crystal & theory & remark & interface separation energy [J/m2] \\
\hline
tetragonal YSi2 (001)/ZnTe (100) stack & r2SCAN+rVV10 & this method failed a lab check: work of separation & 0.647 \\